Simulation summary

SrPrNiO4 (Cmmm) / r2SCAN / V/N: 12.8 Å³/atom
B2 LuMg (Pm-3m) / PBE / net spin moment: 0.00 μB/atom
BiI₃ (Pm3̄m, No. 221) / PBE / theoretical density: 7.11 g/cm^3 / E_compound − E_competing phases: 757 meV per atom / cohesive energy (E_coh): 1.35 eV atom⁻¹ / density of states at the Fermi energy: 1.42 per eV per atom [experiment: BiI3 (R-3): density 5.64 g/cm³ (293 K), cohesive energy 1.62 eV per atom (heats of formation)]
ZrPtBe₂ (Fm3̄m, No. 225) / r2SCAN / net spin moment: 0.00 μB/atom